According to r²SCAN+rVV10, Ge2OF2 in #12 has a calculated minimum direct band gap of 3.68 eV. At the HSE06 level, C11H19ClN2Pd in #2 shows a calculated minimum direct band gap of 3.89 eV and a calculated energy gap including spin-orbit interaction of 3.73 eV. According to HSE06, NaAg2TcCl8 in P2/m has a calculated minimum direct band gap of 0.32 eV. According to HSE06, CaY2O4 in #227 has a calculated minimum direct band gap of 5.92 eV and a calculated energy gap including spin-orbit interaction of 5.80 eV. At the HSE06 level, AgSbF6 in #132 shows a calculated minimum direct band gap of 3.91 eV, a calculated energy gap including spin-orbit interaction of 3.60 eV and a calculated minimum direct band gap with spin-orbit coupling of 3.72 eV. According to r²SCAN+rVV10, La2SiAt2 in P-3m1 has a calculated minimum direct band gap of 0.50 eV, a calculated energy gap including spin-orbit interaction of 0.22 eV and a calculated minimum direct band gap with spin-orbit coupling of 0.44 eV. According to r²SCAN, YAg2InO4 in #164 has a calculated minimum direct band gap of 1.89 eV. According to HSE06, Mg(N3)2·6H2O in Fmmm has a calculated minimum direct band gap of 6.05 eV and a calculated energy gap including spin-orbit interaction of 6.01 eV. According to HSE06, RbMnAuCl6 in C2 has a calculated minimum direct band gap of 2.07 eV and a calculated energy gap including spin-orbit interaction of 2.06 eV. At the HSE06 level, Ga2TiO5 in #4 shows a calculated minimum direct band gap of 4.84 eV and a calculated energy gap including spin-orbit interaction of 4.84 eV. At the r²SCAN level, Ca2CdN2 in #139 shows a calculated minimum direct band gap of 1.08 eV. According to HSE06, Ba3Fe2TcO9 in #164 has a calculated minimum direct band gap of 1.33 eV.